Simulation summary

crystal & symmetry & functional & remark & mixing enthalpy with respect to R3m Cu$_3$TaS$_3$Te and R3m Cu$_3$TaSe$_3$Te [meV/atom] \\
\hline
Cu$_3$TaSe$_2$STe & Cm, No. 8 & HSE06 & doubtful: it includes the strain energy of another functional's geometry & -0.653 \\